Simulation summary

1. tetragonal PtGe2O6 (space group P42/mnm): r²SCAN density 8.18 g/cm³, energy above competing phases 2 meV/atom, cohesive energy 4.81 eV/atom
2. monoclinic NiBaP2O7 (space group P21/c): r2SCAN+U volume 13 Å³ per atom
3. orthorhombic SiS (space group Cmcm): r2SCAN+rVV10 formation energy -0.5 eV per atom
4. triclinic AsTeS2 (space group P1): r2SCAN+rVV10 volume 29 Å³ per atom
5. orthorhombic AlLaS3 (space group Pna21): r2SCAN+rVV10 density 3.78 g/cm³, energy above competing phases 6 meV/atom, cohesive energy 5.37 eV/atom
6. orthorhombic InRu2Lu3 (space group Cmcm): rev-vdW-DF2 volume 20 Å³ per atom
7. tetragonal TaCu2LiSe4 (space group P-42m): DD-r2SCANH with spin-orbit coupling excess of the least direct gap over the band gap by DD-r2SCANH 0.45 eV
8. monoclinic Tl2Cd4Hf6N3 (space group C2/m), (001) surface: LDA surface energy 0.8 J/m²
9. hexagonal CuAc3SiSe7 (space group P63): r2SCAN+rVV10 shear modulus 29 GPa, Young's modulus 73 GPa
10. trigonal CuScSb (space group P3m1), (01-12) surface: r²SCAN surface energy 1.0 J/m²
11. hexagonal Ir3Ru3V (space group P63/m): r²SCAN formation energy -0.3 eV per atom
12. CoOs2Au2Al4 (space group I4/mmm): r²SCAN volume 14 Å³ per atom
13. hexagonal Al3Ag (space group P63/mmc): r2SCAN+rVV10 magnetic moment 0.0 μB per atom
14. tetragonal Rh2Y4N (space group P4/mmm): r²SCAN density 6.81 g/cm³, cohesive energy 5.58 eV/atom, states at Fermi level 0.521 per eV per atom
15. tetragonal Zn3K2H8 (space group P4bm): r²SCAN formation energy -0.1 eV per atom
16. monoclinic Hg8Cu16Si7PoTe32 (space group Cm): HSEsol volume 28 Å³ per atom
17. monoclinic In2SeS2 (space group Cm): HSE06 calculated band gap 1.4 eV
18. monoclinic V4Ga3CuO16 (space group P2/m): r2SCAN+U formation energy -2.1 eV per atom
19. monoclinic Mo6HfS14Cl12 (space group C2/m): HSE06 calculated band gap 2.9 eV
20. Y3Bi5O8I4Br4 (space group Cmm2): r2SCAN+rVV10 volume 22 Å³ per atom
21. KTeO3F (space group P21/c): r2SCAN+rVV10 formation energy -1.7 eV per atom
22. rhombohedral ordered Zr0.75Ti0.25C (space group R-3m): r²SCAN density 6.21 g/cm³, energy above competing phases 47 meV/atom, cohesive energy 7.48 eV/atom, states at Fermi level 0.13 per eV per atom
23. triclinic Ag23AuBO32As7 (space group P1): r²SCAN magnetic moment 0.0 μB per atom
24. Cs2RbIn2AlSe6 (space group I4/mcm): r2SCAN+rVV10 magnetic moment 0.0 μB per atom
25. monoclinic CoMg4LiF12 (space group P21): r²SCAN volume 11 Å³ per atom
26. orthorhombic Zn2BaO3 (space group Immm): HSE06 calculated band gap 3.2 eV
27. orthorhombic ordered In0.25Al0.75Sb (space group Pmn21), (210) surface: r2SCAN+rVV10 surface energy 0.6 J/m²
28. NaGdTiO4 (space group Pbcm): r²SCAN density 5.49 g/cm³, energy above competing phases 13 meV/atom, cohesive energy 6.24 eV/atom
29. alpha-W2C (space group P-3m1): r²SCAN density 16.82 g/cm³, energy above competing phases 184 meV/atom, cohesive energy 7.78 eV/atom, states at Fermi level 0.45 per eV per atom; vs measured: density = 17.2 g/cm³ (Mo2C type, pycnometer); W2C (hexagonal): cohesive energy = 8.44 eV per atom (atomization energy from thermochemical data at 298 K)
30. Sr4Sn2MoO10 (space group P21/c): r²SCAN bulk modulus 150 GPa
31. rhombohedral ordered TiSe1.5S0.5 (space group R-3m), (01-12) surface: r²SCAN (remark: on the TiSeS side of (01−12), O next to Ti, H to S and Ti) barrier to splitting adsorbed H2O in r2SCAN 0.74 eV, transition-state energy for splitting H2O in r2SCAN -0.01 eV
32. trigonal AlAuPtHf2N (space group P3m1): r²SCAN shear modulus 56 GPa, Young's modulus 150 GPa